bare RuO2(110), ordered monolayer of the alcohol C4H10O (R-OH → RO* + H*, R = butyl, H* on a surface anion), 2.55 molecules per nm², 1 per cell by rev-vdW-DF2 (remark: this kind of calculation missed its lab check; r2SCAN+rVV10's magnetism here may be an artefact; without spin, though the layer may be magnetic) => d_SAM (top uncoated-surface atom to top adsorbate atom, excl. H) 2.9 Å
bare Ta(110), ordered monolayer of the alcohol C8H18O (R-OH → RO* + ½ H2, R = octyl), 4.35 molecules per nm², 1 per cell by rev-vdW-DF2 (remark: this kind of calculation missed its lab check) => d_SAM (top uncoated-surface atom to top adsorbate atom, excl. H) 9.7 Å
clean rutile GeO2(110) slab, ordered monolayer of the phosphonic acid C6H7O3P (R-PO(OH)2 → RPO3H* + H*, R = phenyl, H* on a surface anion), grafting density 4.2 molecules/nm², 3 per simulation cell by rev-vdW-DF2 (remark: this kind of calculation missed its lab check; sensitive to the slab's thickness; not every molecule is bonded to the surface; protons moved, so the layer isn't quite the equation's product) => d_SAM (top uncoated-surface atom to top adsorbate atom, excl. H) 6.2 Å
pristine (111) facet of Ni, ordered monolayer of the phosphonic acid C2H7O3P (R-PO(OH)2 → RPO3H* + ½ H2, R = ethyl), grafting density 3.85 molecules/nm², 1 per simulation cell by rev-vdW-DF2 (remark: this kind of calculation missed its lab check) => d_SAM (top uncoated-surface atom to top adsorbate atom, excl. H) 4.9 Å